HSE06 predicts that Cs2ScInBr6 [R-3, #148] has a theoretical band gap of 3.1 eV. r2SCAN predicts that Ca2PtSn [P21/m] has a Ca 3d contribution to N(EF) in states per eV per Ca atom of 0.20, a Pt 5d contribution to N(EF) in states per eV per Pt atom of 0.21, a Sn 5s contribution to N(EF) in states per eV per Sn atom of 0.008 and a Sn 5p contribution to N(EF) in states per eV per Sn atom of 0.59. r2SCAN predicts that Sr2Pd4Sn3 [Cmce, #64] has a main component Vzz of the EFG tensor at Sr of 3.68 ×10²¹ V/m², a quadrupole asymmetry parameter for strontium of 0.43, a size of the Sr NMR quadrupolar coupling CQ of 27.1 MHz and a highest zero-field quadrupole resonance frequency of the Sr nuclei of 4.45 MHz. r2SCAN+rVV10 predicts that Sr8RhCu2 [C2/m, #12] has a shortest Cu–Cu distance of 2.42 Å, a Sr–Rh nearest-neighbor distance of 2.88 Å and a Sr–Cu nearest-neighbor distance of 3.11 Å. r2SCAN predicts that Zr6PdSn2 [P-62m, #189] has a Zr–Pd nearest-neighbor distance of 2.71 Å and a Zr–Sn nearest-neighbor distance of 3.03 Å. r2SCAN+rVV10 gives CoN2F2 [P-3m1, #164] a CBM effective mass of 31.00 m0. r2SCAN gives BaLa5Zn4 [P4/mmm, #123] a net magnetic moment μ of 0.2 μB/atom. r2SCAN predicts that Sc5Ru4Zn [P4/mmm, #123] has a single-crystal elastic constant C11 of 235 GPa, a single-crystal elastic constant C12 of 82.4 GPa, a single-crystal elastic constant C13 of 83.2 GPa, a single-crystal elastic constant C33 of 181 GPa, a single-crystal elastic constant C44 of 44.6 GPa and a single-crystal elastic constant C66 of 48.0 GPa. r2SCAN gives Sr2Ca2Zn3 [R-3m, #166] a Fermi-level density of states of 0.58 per eV per atom. r2SCAN predicts that BaMg2PdZn [P4/mmm] has a bare conduction-electron plasma energy Ep of 3.75 eV, a minimum unscreened ħω_p over polarizations of 3.66 eV, a lowest bulk plasmon energy of 9.74 eV, a solar absorptivity of the opaque material of 51 %, a visible light transmittance of a 10 nm film of 31 % and an energy width ΔE of the hyperbolic window of 0.00 eV. r2SCAN predicts that RbNa2ZrF8 [P2/m, #10] has a ΔHf of -3.2 eV per atom. r2SCAN predicts that TiTaMoCo [F-43m, #216] has a single-crystal elastic constant C11 of 358 GPa, a single-crystal elastic constant C12 of 117 GPa and a single-crystal elastic constant C44 of 84.6 GPa.